DFT results

HSE06+D3(BJ) run on Ag2Cl6Zr (R-3), +1% biaxial strain in the (0001) plane finished: theoretical Eg^dir = 4.241 eV, E_strain = 0.624 meV atom⁻¹, ⟨σ∥⟩ (tension positive) = 0.433 GPa
DFT (r2SCAN) run on GeRu2Ti (Fm-3m), +5.4% shear strain between [110] and [001] finished: theoretical energy band gap = 0.00 eV
DFT (PBEsol) run on BaO6Sr5 (C2/m) finished: V/N = 17.4 Å³ per atom
MACE-MPA-0 (machine-learned potential) run on CsLaTe2O8 (P-3m1) finished: lowest zone-center optical phonon frequency (negative if imaginary) = 10.68 cm⁻¹
DFT (PBEsol) run on CsLi2RbS2 (P4mm) finished: lowest zone-center optical phonon frequency (negative if imaginary) = 66.31 cm⁻¹, lattice thermal conductivity at 300 K, averaged over x, y and z = 1.699 W/m·K, lattice thermal conductivity κ⊥ (normal to c) at 300 K = 2.172 W/m·K, lattice thermal conductivity parallel to c (300 K) = 0.754 W/m·K, κl,avg (300 K, no isotope scattering) = 1.709 W/m·K, mean clamped-ion dielectric constant = 4.124
DFT (PBEsol) run on SSe3Si2 (C2) finished: bulk modulus B = 24 GPa
PET-OMAD-S (machine-learned potential) run on BMg2Pt4Zn2 (I4/mmm) finished: lowest zone-center optical phonon frequency (negative if imaginary) = 68.58 cm⁻¹
DFT (PBEsol) run on KNa2P (Fm-3m) (remark: without LO-TO splitting) finished: maximum zone-center phonon frequency (no LO-TO splitting) = 168 cm⁻¹
DFT (r2SCAN) run on Ca2SrZr2O7 (I4/mmm) finished: directionally averaged hole effective mass (harmonic mean) = 1.389 m_0
rSCAN run on B2Ga3P3Sb2 (R3m), +1% biaxial strain in the (0001) plane finished: density of states within about 0.2 eV of the Fermi energy = 0.095 states/eV per atom
DFT (r2SCAN) run on Cs2H5Li3 (C2/m) finished: lowest zone-center optical phonon frequency (negative if imaginary) = -113.2 cm⁻¹, mean clamped-ion dielectric constant = 3.191, orientationally averaged refractive index in the long-wavelength limit = 1.786
DFT (r2SCAN) run on Ni2RhTa (I-4m2) finished: formation energy from the elements = -0.40 eV/atom
hybrid DFT (HSE06) run on Ti3Cu (Fm-3m), on the lattice of Ti3Ir finished: spin polarization ratio near the Fermi energy = -22.85 %, maximum spin magnetic moment on a single atom = 1.700 μB
DFT (r2SCAN) run on InAl4As2Sb3 (Cm), +2% uniaxial strain along [010], other dimensions held finished: theoretical energy band gap = 1.20 eV
DFT (r2SCAN) run on wurtzite zinc oxide (P63mc) finished: max. Γ phonon freq. (computed cell) = 544.1 cm⁻¹
DFT (r2SCAN) run on B2GaO6Sr (R-3) finished: lowest zone-center optical phonon frequency (negative if imaginary) = 125.7 cm⁻¹
PET-OMAD-S (machine-learned potential) run on LiPt2Ru (P4/mmm) finished: lowest zone-center optical phonon frequency (negative if imaginary) = 89.88 cm⁻¹
sX-LDA run on GeI4Si3Te4 (P1), -2.25% biaxial strain in the (010) plane, other dimensions held finished: theoretical Eg^dir = 0.960 eV
DFT (r2SCAN) run on Pt3Ir3GeSi2 (P-62m) finished: formation energy from the elements = -0.25 eV/atom
HSE03 run on Au2MgMnN2Ni4 (I4/mmm), -3% biaxial strain in the (100) plane (remark: not the ground state; doubtful) finished: V/N = 11.7 Å³ per atom
rVV10 run on F8HfZr3 (R3m) finished: V/N = 14.0 Å³ per atom
DFT (PBEsol) run on SbSc2Te (R3m) (remark: without LO-TO splitting) finished: maximum zone-center phonon frequency (no LO-TO splitting) = 230 cm⁻¹
DD-RSH-CAM run on Cl2INa (P63/mmc) finished: theoretical energy band gap = 4.21 eV
hybrid DFT (HSE06) run on Mg3S4Te2Zn3 (P3m1) finished: theoretical Eg^dir = 1.113 eV, directionally averaged hole effective mass (harmonic mean) = 0.428 m_0